{"compound": "wurtzite GaN", "space_group": "P63mc", "system": "B on Ga's site next to interstitial F, charge 0, C1 but nearly Cs symmetry, local vibrational mode: the 7th highest of 7, in a phonon gap", "method": "r2SCAN", "remark": "its lab check passed, but had no case like this", "harmonic vibrational frequency shift on substituting ¹⁰B for the defect's ¹¹B [cm-1]": 1.2, "harmonic wavenumber shift Δν for ¹⁵N-for-¹⁴N substitution at one nitrogen atom 2.00 Å from the defect's fluorine [cm-1]": -4.1}